First-principles data

According to r²SCAN, pyrochlore Pb$_{2}$Ta$_{2}$O$_{7}$ [Fd-3m] has a density ρ of 9.542 g/cm3, a mean nearest-neighbour distance of 2.091 angstrom, an a of 10.73 angstrom and a ⟨d⟩ from the Pb site to its 2 NNs of 2.324 angstrom. At the r²SCAN level, monoclinic B$_{2}$Al$_{3}$AsSb$_{4}$ [Cm] shows a density ρ of 4.687 g/cm3, a mean nearest-neighbour distance of 2.370 angstrom, an a of 21.03 angstrom, a b of 4.008 angstrom, a lattice constant c of 5.810 angstrom and a conventional unit cell angle β of 105.9 °. At the r²SCAN level, tetragonal LaV$_{2}$Si$_{2}$C [P4/mmm] shows a density ρ of 5.535 g/cm3, a mean nearest-neighbour distance of 2.327 angstrom, an a of 4.074 angstrom, a lattice constant c of 5.586 angstrom and a ⟨d⟩ from the V site to its 2 NNs of 2.037 angstrom. According to r²SCAN+D3(BJ), trigonal Nb$_{2}$Mo$_{2}$S$_{7}$Se [P3m1] has a density ρ of 4.979 g/cm3, a mean nearest-neighbour distance of 2.446 angstrom, an a of 3.264 angstrom, a lattice constant c of 24.63 angstrom and a ⟨d⟩ from the Mo site to its 6 NNs of 2.423 angstrom. At the r²SCAN+rVV10 level, monoclinic SnSTe [Pm] (Pm order with 43% unlike pairs) shows a density ρ of 5.532 g/cm3, a mean nearest-neighbour distance of 2.713 angstrom, an a of 6.725 angstrom, a b of 3.865 angstrom, a lattice constant c of 13.10 angstrom and a conventional unit cell angle β of 100.9 °. At the rev-vdW-DF2 level, orthorhombic CN$_{2}$OTe$_{2}$ [P2$_{1}$2$_{1}$2$_{1}$] shows a density ρ of 4.395 g/cm3, a mean nearest-neighbour distance of 1.676 angstrom, an a of 4.335 angstrom, a b of 9.995 angstrom and a ⟨d⟩ from the Te site to its 2 NNs of 1.974 angstrom. At the r²SCAN level, orthorhombic CuGaSiSe$_{4}$ [Ama2] shows a density ρ of 4.843 g/cm3, a mean nearest-neighbour distance of 2.313 angstrom, an a of 7.998 angstrom, a b of 7.987 angstrom and a lattice constant c of 10.25 angstrom. As measured, CuGaSiSe4 (tetragonal) has a density of 4.74 g/cm³. At the PBEsol level, monoclinic ZrSi$_{6}$C$_{3}$Ge$_{4}$ [Cm] shows a density ρ of 4.605 g/cm3, a mean nearest-neighbour distance of 2.127 angstrom, an a of 10.94 angstrom, a b of 3.065 angstrom, a lattice constant c of 12.62 angstrom and a conventional unit cell angle β of 92.68 °. At the HSE06 level, tetragonal BeZn$_{4}$Se$_{5}$ [I-4] shows a density ρ of 5.080 g/cm3, a mean nearest-neighbour distance of 2.352 angstrom, an a of 8.820 angstrom, a lattice constant c of 5.591 angstrom and a ⟨d⟩ from the Zn site to its 4 NNs of 2.463 angstrom. According to r²SCAN, Ni9ZnSb2 [I4/mmm] (I4/mmm order with 67% unlike pairs) has a density ρ of 9.639 g/cm3, a mean nearest-neighbour distance of 2.546 angstrom, an a of 5.148 angstrom and a lattice constant c of 21.77 angstrom. At the PBEsol level, hexagonal Fe$_{2}$Ag$_{3}$Ge [P6$_{3}$/mmc] shows a density ρ of 8.723 g/cm3, a mean nearest-neighbour distance of 2.499 angstrom, an a of 5.379 angstrom, a lattice constant c of 7.716 angstrom and a ⟨d⟩ from the Ag site to its 12 NNs of 2.805 angstrom. At the r²SCAN+D3(BJ) level, W2VSe4Te2 [P3m1] shows a density ρ of 8.055 g/cm3, a mean nearest-neighbour distance of 2.583 angstrom, an a of 3.378 angstrom, a lattice constant c of 20.65 angstrom and a ⟨d⟩ from the V site to its 6 NNs of 2.655 angstrom.